HSE06+D3(BJ) gives Au2 F8 Mg1 [C2/m] (remark: doubtful: the cell is unstable against strain in DFT) a G<sub>H</sub> of 12.62 GPa, an E<sub>VRH</sub> of 33.38 GPa and a Poisson's ratio from the Hill-averaged bulk and shear moduli of 0.323.